Computed values

| Crystal | Space group | System | Functional | Remark | Result | experimental value |
|---|---|---|---|---|---|---|
| As2GaN3 | P3m1 | - | HSE06 | doubtful: it relaxed to a cell whose proportions differ from the given one's by over 8% | computed smallest direct gap 1.413 eV | - |
| Co2YGe2 | I4/mmm | -1.5% biaxial strain in the (001) plane | r2SCAN | - | lowest optical phonon frequency at Γ (imaginary shown as negative) 147.2 cm-1 | - |
| In2AgAsS2 | I-4m2 | at 1 GPa | HSE06 | - | lowest optical phonon frequency at Γ (imaginary shown as negative) 40.94 cm-1 | - |
| HgCd4Te5 | R3m | - | HSE06 | - | E_f -0.5 eV/atom | - |
| Zn3S2Te | I-4m2 | - | GLLB-SC | doubtful | direction-averaged hole mass mh (harmonic mean) 0.499 m0 | - |
| Ta3ZrSi4Te4 | I4mm | - | r2SCAN+rVV10 | - | DOS near EF (about ±0.4 eV) 0.354 states/eV per atom; ΔH_mix relative to TaSiTe (P4/nmm) and ZrSiTe (P4/nmm) 7.856 meV/atom | - |
| Hf2ZrIn | P4/mmm | - | HSE06 | - | lowest optical phonon frequency at Γ (imaginary shown as negative) 81.95 cm-1 | - |
| CuCaTeF | P4/nmm | +1.5% biaxial strain in the (001) plane | PBEsol | - | E(ε) − E(0) 2.203 meV/atom; direction-averaged in-plane stress σip (positive for tension) 1.350 GPa | - |
| Al3N2As | P3m1 | on the lattice of Al3N2P | vdW-DF3-opt2 | - | DOS near EF (about ±0.4 eV) 0.146 states/eV per atom | - |
| PtMo2Ti3 | P4/mmm | at 6 GPa | r2SCAN | - | relative volume variation -2.911 % | - |
| Zr4Ni4AlGaSb2 | I-4 | - | PBEsol | - | E_f -0.7 eV/atom | - |
| Sc6O | P-31m | at 0.5 GPa | r2SCAN | - | lattice constant a 5.690 Å; c lattice constant 5.204 Å; density 3.252 g/cm^3; average nearest-neighbor distance ⟨dNN⟩ 2.238 Å; distance from scandium to the closest atom in its first coordination shell 2.238 Å; maximum first-shell bond length around scandium 2.238 Å | - |
| RuGe2 | C2/m | -0.5% uniaxial strain along [100] | PBEsol | - | DOS near EF (about ±0.2 eV) 0.237 states/eV per atom; E(ε) − E(0) 0.394 meV/atom; applied uniaxial stress (σ > 0 for tension) -1.521 GPa | - |
| Be2LiNaP2 | P-3m1 | - | PET-OMAD-S+D3(BJ) (machine-learned potential) | - | volume per atom 14 Å³ per atom | - |
| BeZnTe2 | P-4m2 | +1.5% uniaxial strain along [001], other dimensions held | r2SCAN | - | E(ε) − E(0) 1.441 meV/atom; applied uniaxial stress (σ > 0 for tension) 1.238 GPa | - |
| PbSn5Te6 | P-31m | - | LDA | - | polycrystalline transverse sound velocity 1.731 km/s; Debye temperature from elastic constants 182.5 K | - |
| GaTi2C | R3m | - | RPA@r2SCAN | - | E_f -0.8 eV/atom | - |
| yttrium orthoniobate | P2/c | - | HSEsol+SOC | - | computed energy band gap 4.9 eV | YNbO4 (C2/c): optical gap 4.1 eV (absorbance spectrum) |
| Mg5Cd2Te7 | R3m | - | PBEsol | - | lowest optical phonon frequency at Γ (imaginary shown as negative) 16.54 cm-1; ε∞ (isotropic average) 6.378; directionally averaged long-wavelength refractive index 2.526 | - |
| Pd4Cr | I4/m | - | TASK | not the ground state | DOS near EF (about ±0.2 eV) 1.231 states/eV per atom; spin polarization P close to the Fermi level 77.28 %; maximum spin magnetic moment on a single atom 3.819 Bohr magnetons | - |
| InB3AsBi3 | Amm2 | - | r2SCAN | - | volume per atom 23 Å³ per atom | - |
| TiRh2 | P2/m | - | r2SCAN | - | lattice constant a 3.855 Å; lattice parameter b 3.717 Å; c lattice constant 6.262 Å; density 9.868 g/cm^3; average nearest-neighbor distance ⟨dNN⟩ 2.637 Å; Rh–neighbour distance averaged over the 12 closest atoms 2.714 Å | - |
| Ti2Ba3O7 | Fmm2 | -2.25% uniaxial strain along [010] | r2SCAN+D3(BJ)+SOC | - | computed energy band gap 2.8 eV | - |
| YSc3O6 | R-3 | - | r2SCAN | without LO-TO splitting | top zone-centre optical mode 676 cm-1 | - |